Calculated properties

With LAK on r2SCAN geometries, we obtain for an O atom (bonded to 3 In; to 3 In and 1 Zn without the defect; 3.94 Å from the defect) at an O vacancy (charge +2; the missing O was bonded to 3 In and 1 Zn; nearest metals Zn at 2.1 Å, In at 2.4 Å, In at 2.5 Å, In at 3.0 Å and Zn at 3.7 Å) in amorphous In-Zn mixed oxide with a molar In-to-Zn ratio of 2:1 (remark: such values missed their lab check; a learned potential made the glass; includes a lasting rearrangement of the glass) a ¹⁷O NMR quadrupolar coupling parameter C_Q of 4.06 MHz.